r²SCAN run on beta-Ga₂O₃, Al_Ga-Ti_Ga complex, charge +1, on the Ga site with 6 O at 1.94 to 2.07 Å, atom: Ti with 6 O at 1.88 to 2.11 Å, part of the defect finished: ground-state q_Bader(Ti) = 2.34 e
r²SCAN run on IrO2 (P42/mnm), Ti migration by the vacancy mechanism, on Ir's site, paired with a vacancy of Ir finished: Q_Bader(Ti), lowest-energy state = 2.29 e, μ(Ti) in the lowest-energy state = 0 μB, ΔV_rel (ground state) = -2.6 Å³, shortest Ti–O interatomic distance in the most stable configuration = 1.79 Å